Compound; Symmetry; Functional; Mean atomic volume [Å³/atom]
ScTi6Cl14; P1; r2SCAN+U+rVV10; 23